Computed values

When Ba2CaTaSe6 (C2/m) is calculated with PBEsol, the V/N is 28.0 Å^3/atom.